{"compound": "CSe2", "space_group": "P4_2/mnm, #136", "method": "DD-RSH-CAM", "theoretical Eg (direct) [eV]": 4.673}
{"compound": "GeS2", "space_group": "P4_2/nmc, #137", "system": "ε_[001] = +1%, uniaxial", "method": "HSE06+D3", "theoretical Eg (direct) [eV]": 2.654}
{"compound": "C10H6Te2", "space_group": "P-1, #2", "method": "DSH", "theoretical Eg (direct) [eV]": 3.781}
{"compound": "Cd2Pb8Se3STe6", "space_group": "Pm", "method": "HSE06", "remark": "doubtful: the cells may differ in a second way, such as a distortion that only some of them made, so their differences needn't come from the stated change", "theoretical Eg (direct) [eV]": 1.430}
{"compound": "AuAlO2", "space_group": "Pna21", "method": "M08-SO", "theoretical Eg (direct) [eV]": 6.048}
{"compound": "SnPt4Zr4GeSi2", "space_group": "Pm, #6", "system": "ε_[001] = +1.2%, uniaxial", "method": "evGW@r²SCAN", "theoretical Eg (direct) [eV]": 1.553}
{"compound": "C6H8Al2O4", "space_group": "P-1", "system": "at 6 GPa", "method": "mBEEF", "theoretical Eg (direct) [eV]": 3.506}
{"compound": "Hg2Cs2Br2I3Cl", "space_group": "Pm, #6", "method": "evGW0@r²SCAN", "theoretical Eg (direct) [eV]": 4.302}
{"compound": "IrSbS", "space_group": "P21/c", "method": "TM", "theoretical Eg (direct) [eV]": 1.181}
{"compound": "HfSSe", "space_group": "P6_3mc, #186", "system": "+1.5% [1-100] uniaxial strain, lateral dimensions fixed", "method": "DD-RSH-CAM", "theoretical Eg (direct) [eV]": 2.277}
{"compound": "HgCaPH", "space_group": "P6_3mc, #186", "method": "PBEsol", "theoretical Eg (direct) [eV]": 0.862}
{"compound": "NbTaY2O8", "space_group": "P-1, #2", "method": "HSE06", "theoretical Eg (direct) [eV]": 5.397}
{"compound": "SnBaF6", "space_group": "Fm-3m, #225", "method": "GW (G0W0 from r²SCAN)", "theoretical Eg (direct) [eV]": 10.44}
{"compound": "ordered Ba0.25Sr0.75O2", "space_group": "Fmmm, #69", "system": "ε_[001] = -3%, uniaxial", "method": "evGW0@PBEsol", "theoretical Eg (direct) [eV]": 5.243}
{"compound": "AuNaCaGeS4", "space_group": "C2, #5", "system": "(010) in-plane biaxial strain of -1.5%", "method": "HSE06", "theoretical Eg (direct) [eV]": 2.804, "hole effective mass mh* harmonically averaged over directions [mₑ]": 0.861, "E_strain [meV/atom]": 2.933, "average in-plane stress (tensile positive) [GPa]": -1.232}
{"compound": "rutile TiO2", "space_group": "P42/mnm", "method": "HSE06", "theoretical Eg (direct) [eV]": 3.383, "expt.": "smallest direct gap = 3.2 eV (rutile)"}